| crystal | symmetry | case | method | result | measured |
|---|---|---|---|---|---|
| LiMgO$_4$V | R$\bar{3}$, #148 | - | r²SCAN+U | density ρ 2.66 g/cc | - |
| Na2Y5Bi4Se2 | R-3m | - | r²SCAN+rVV10 | density ρ 6.08 g/cc; signed distance to the hull of all other phases (positive above) 51 meV atom⁻¹; cohesive energy 4.31 eV/atom; density of states at the Fermi energy 0.14 per eV per atom | - |
| B$_{18}$CsN$_6$O$_6$Ti$_{18}$ | P$\bar{6}$2m, #189 | - | r²SCAN+rVV10 | density ρ 4.50 g/cc; signed distance to the hull of all other phases (positive above) 24 meV atom⁻¹; cohesive energy 6.82 eV/atom; density of states at the Fermi energy 0.19 per eV per atom | - |
| Li$_6$Se$_4$Te$_3$W$_2$ | C2, #5 | - | r²SCAN+rVV10 | density ρ 5.86 g/cc; signed distance to the hull of all other phases (positive above) 84 meV atom⁻¹; cohesive energy 3.86 eV/atom | - |
| Mg3Pt4Au2Ga2Bi | I4/mmm | - | r2SCAN | density ρ 12.85 g/cc; cohesive energy 4.14 eV/atom; density of states at the Fermi energy 0.33 per eV per atom | - |
| Zr2N2Po | C2/c | - | r2SCAN | density ρ 7.18 g/cc; cohesive energy 6.16 eV/atom | - |
| Mg2CdZn2S5 | Pmm2 | - | r2SCAN | density ρ 3.43 g/cc; signed distance to the hull of all other phases (positive above) 25 meV atom⁻¹; cohesive energy 3.42 eV/atom | - |
| Mg3ZnBeTe5 | P1 | - | r²SCAN+rVV10 | density ρ 4.36 g/cc; signed distance to the hull of all other phases (positive above) 26 meV atom⁻¹; cohesive energy 3.13 eV/atom | - |
| AgInSeS | C2 | - | r²SCAN+rVV10 | density ρ 5.40 g/cc; cohesive energy 3.42 eV/atom | - |
| BeSe$_2$Zn | Pmn2$_1$, #31 | - | r²SCAN+rVV10 | density ρ 4.90 g/cc; cohesive energy 3.60 eV/atom | - |
| OS$_2$Y$_2$ | Pnma, #62 | - | r2SCAN | density ρ 4.40 g/cc; signed distance to the hull of all other phases (positive above) 101 meV atom⁻¹; cohesive energy 6.26 eV/atom | - |
| RbInTe2 | C2/c | - | r²SCAN+rVV10 | density ρ 4.65 g/cc; signed distance to the hull of all other phases (positive above) 28 meV atom⁻¹; cohesive energy 2.99 eV/atom | - |
| BaLaF5 | C2/c | - | r²SCAN+U | density ρ 5.33 g/cc; signed distance to the hull of all other phases (positive above) 30 meV atom⁻¹ | - |
| Al$_7$Au$_3$Ca | R$\bar{3}$c, #167 | - | r2SCAN | density ρ 6.85 g/cc; signed distance to the hull of all other phases (positive above) 13 meV atom⁻¹; cohesive energy 3.90 eV/atom; density of states at the Fermi energy 0.41 per eV per atom | - |
| Cr$_2$HfInK$_2$Se$_8$ | C2/m, #12 | - | r2SCAN | density ρ 5.36 g/cc; signed distance to the hull of all other phases (positive above) 105 meV atom⁻¹; cohesive energy 3.72 eV/atom; density of states at the Fermi energy 0.26 per eV per atom | - |
| Lu2Co2Ga | Immm | - | PBEsol | density ρ 10.77 g/cc; signed distance to the hull of all other phases (positive above) -23 meV atom⁻¹; density of states at the Fermi energy 0.81 per eV per atom | - |
| Li2La8Si6O24(O2) | P-3 | - | r2SCAN | density ρ 5.04 g/cc; signed distance to the hull of all other phases (positive above) 13 meV atom⁻¹; cohesive energy 6.60 eV/atom | - |
| La2O | P4/mmm | - | r2SCAN | density ρ 7.05 g/cc; signed distance to the hull of all other phases (positive above) 40 meV atom⁻¹; cohesive energy 5.57 eV/atom; density of states at the Fermi energy 0.99 per eV per atom | - |
| BiCa$_4$OP | P4/nmm, #129 | without spin polarization | r²SCAN+rVV10 | density ρ 4.13 g/cc; cohesive energy 4.38 eV/atom | - |
| As$_2$Mg$_2$O$_7$ | C2/c, #15 | - | r2SCAN | density ρ 3.96 g/cc; signed distance to the hull of all other phases (positive above) -4 meV atom⁻¹; cohesive energy 4.69 eV/atom | As2Mg2O7 (thortveitite type, C2/m): density = 4.004 g/cm³ (X-ray density) |
| Br$_{10}$Er$_6$Pt | P$\bar{1}$, #2 | - | r²SCAN+rVV10 | density ρ 6.47 g/cc; signed distance to the hull of all other phases (positive above) -12 meV atom⁻¹ | - |
| HORb | Cmc2$_1$, #36 | - | r2SCAN | density ρ 3.61 g/cc; signed distance to the hull of all other phases (positive above) -194 meV atom⁻¹; cohesive energy 3.38 eV/atom | HORb (P21/m): density = 3.203 g/cm³ (284 K) |
| Si$_4$TcV | Cmmm, #65 | - | r2SCAN | density ρ 5.74 g/cc; signed distance to the hull of all other phases (positive above) -8 meV atom⁻¹; cohesive energy 5.44 eV/atom; density of states at the Fermi energy 0.13 per eV per atom | - |
| Al$_2$MgO$_{24}$Si$_{10}$ | P1, #1 | - | r2SCAN | density ρ 1.84 g/cc; signed distance to the hull of all other phases (positive above) 90 meV atom⁻¹; cohesive energy 6.32 eV/atom | - |